Computed values

YAgSSe [R-3m] / r²SCAN+D3(BJ)-ATM / energy relative to the P21 structure 38.49 meV/atom